Simulation summary

| crystal | space group | theory | result |
|---|---|---|---|
| In2Mg2S4Se | P-3m1 | r2SCAN+rVV10 | EFG tensor eigenvalue Vzz for Mg 0.188 ×10²¹ V/m²; quadrupole asymmetry parameter for magnesium 0.00; abs(CQ) for Mg 0.906 MHz; Mg NQR frequency ν_NQR (highest line) 0.272 MHz; EFG tensor eigenvalue Vzz for In -11.0 ×10²¹ V/m²; quadrupole asymmetry parameter for indium 0.00 |
| V-Mo-Ru compound V2MoRu3 | P4/mmm | DFT-r2SCAN | EFG tensor eigenvalue Vzz for V 1.40 ×10²¹ V/m²; quadrupole asymmetry parameter for vanadium 0.00; abs(CQ) for V 1.76 MHz; V NQR frequency ν_NQR (highest line) 0.378 MHz |
| Cr(C3H6O)2(SCN)2 | P-1 | r2SCAN+rVV10 | EFG tensor eigenvalue Vzz for S 20.0 ×10²¹ V/m²; quadrupole asymmetry parameter for sulfur 0.12; abs(CQ) for S 33.6 MHz; S NQR frequency ν_NQR (highest line) 16.9 MHz |
| Mg3(AsO4)2 | Cmce | DFT-r2SCAN | EFG tensor eigenvalue Vzz for As 5.31 ×10²¹ V/m²; quadrupole asymmetry parameter for arsenic 0.06; abs(CQ) for As 40.0 MHz; As NQR frequency ν_NQR (highest line) 20.0 MHz |
| yttrium indium nitride (Y3InN) | Pm-3m | DFT-r2SCAN | EFG tensor eigenvalue Vzz for Y -15.3 ×10²¹ V/m²; quadrupole asymmetry parameter for yttrium 0.00; EFG tensor eigenvalue Vzz for In 0.00 ×10²¹ V/m²; EFG tensor eigenvalue Vzz for N 0.00 ×10²¹ V/m² |
| La-Y-Mg compound LaYMg2 | P4/mmm | DFT-r2SCAN | EFG tensor eigenvalue Vzz for La 2.22 ×10²¹ V/m²; quadrupole asymmetry parameter for lanthanum 0.00; abs(CQ) for La 11.1 MHz; La NQR frequency ν_NQR (highest line) 2.37 MHz; EFG tensor eigenvalue Vzz for Y -0.24 ×10²¹ V/m²; quadrupole asymmetry parameter for yttrium 0.00 |
| magnesium iron fluoride (MgFeF4) | Cmmm | r2SCAN+U | EFG tensor eigenvalue Vzz for Mg 1.29 ×10²¹ V/m²; quadrupole asymmetry parameter for magnesium 0.76; abs(CQ) for Mg 6.23 MHz; Mg NQR frequency ν_NQR (highest line) 1.71 MHz; EFG tensor eigenvalue Vzz for Fe 19.4 ×10²¹ V/m²; quadrupole asymmetry parameter for iron 0.11 |
| Ba4Sb2Se11Si | Cmc21 | r2SCAN+rVV10 | EFG tensor eigenvalue Vzz for Si -0.77 ×10²¹ V/m²; quadrupole asymmetry parameter for silicon 0.42 |
| rubidium copper gold sulfide (Rb2CuAuS2) | C2/m | r2SCAN+rVV10 | EFG tensor eigenvalue Vzz for Rb 1.35 ×10²¹ V/m²; quadrupole asymmetry parameter for rubidium 0.39; abs(CQ) for Rb 4.36 MHz; Rb NQR frequency ν_NQR (highest line) 2.23 MHz; EFG tensor eigenvalue Vzz for Cu -8.22 ×10²¹ V/m²; quadrupole asymmetry parameter for copper 0.29 |
| cesium palladium neptunium selenide (CsPdNpSe3) | Cmcm | r2SCAN+rVV10 | EFG tensor eigenvalue Vzz for Cs 7.35 ×10²¹ V/m²; quadrupole asymmetry parameter for cesium 0.21; abs(CQ) for Cs 0.609 MHz; Cs NQR frequency ν_NQR (highest line) 0.130 MHz |
| zirconium titanium sulfide (Zr2TiS6) | C2/m | r2SCAN+rVV10 | EFG tensor eigenvalue Vzz for Zr -1.47 ×10²¹ V/m²; quadrupole asymmetry parameter for zirconium 0.48; abs(CQ) for Zr 6.24 MHz; Zr NQR frequency ν_NQR (highest line) 1.80 MHz; EFG tensor eigenvalue Vzz for Ti -1.81 ×10²¹ V/m²; quadrupole asymmetry parameter for titanium 0.11 |
| copper magnesium manganese oxide (Cu3MgMn4O12) | Im-3 | r2SCAN+U | EFG tensor eigenvalue Vzz for Cu -8.97 ×10²¹ V/m²; quadrupole asymmetry parameter for copper 0.24; abs(CQ) for Cu 47.7 MHz; Cu NQR frequency ν_NQR (highest line) 24.1 MHz; EFG tensor eigenvalue Vzz for Mg 0.00 ×10²¹ V/m²; EFG tensor eigenvalue Vzz for Mn -1.46 ×10²¹ V/m² |
| PbInSeI | R3m | r2SCAN+rVV10 | EFG tensor eigenvalue Vzz for Pb 2.46 ×10²¹ V/m²; quadrupole asymmetry parameter for lead 0.00; EFG tensor eigenvalue Vzz for In -2.20 ×10²¹ V/m²; quadrupole asymmetry parameter for indium 0.00; abs(CQ) for In 41.1 MHz; In NQR frequency ν_NQR (highest line) 6.85 MHz |
| AlLi3O5Si | Pna21 | DFT-r2SCAN | EFG tensor eigenvalue Vzz for Al -1.20 ×10²¹ V/m²; quadrupole asymmetry parameter for aluminum 0.35; abs(CQ) for Al 4.26 MHz; Al NQR frequency ν_NQR (highest line) 1.25 MHz; EFG tensor eigenvalue Vzz for Si -3.46 ×10²¹ V/m²; quadrupole asymmetry parameter for silicon 0.85 |
| potassium lead neptunium selenide (K3Pb2NpSe6) | C2/m | r2SCAN+rVV10 | EFG tensor eigenvalue Vzz for Pb -0.90 ×10²¹ V/m²; quadrupole asymmetry parameter for lead 0.44 |
| K2NiF4-type Ba2S4Zr | - | r2SCAN+rVV10 | EFG tensor eigenvalue Vzz for Ba -4.96 ×10²¹ V/m²; quadrupole asymmetry parameter for barium 0.00; abs(CQ) for Ba 28.3 MHz; Ba NQR frequency ν_NQR (highest line) 14.1 MHz; EFG tensor eigenvalue Vzz for Zr -0.73 ×10²¹ V/m²; quadrupole asymmetry parameter for zirconium 0.00 |